Simulation summary

PdV2O6 (C2/m) | PBEsol | lowest zone-centre optic mode frequency (negative when imaginary) 131.2 cm⁻¹ | relative permittivity ε$_r$ (electronic contribution, averaged over directions) 6.234 | mean long-wavelength refractive index 2.497